Simulation summary

DFT (r2SCAN) predicts that GdHg2In5 in I4/mmm has a formation energy of -0.21 eV per atom.
DFT (PBE) predicts that Li2CaHfF8 in I-4 has a formation energy of -3.56 eV per atom.
DFT (r2SCAN) gives ZrTi2O2 in Cmmm a formation energy of -2.32 eV per atom.
DFT (r2SCAN) gives Li8SnSi in C2/m a formation energy of -0.30 eV per atom.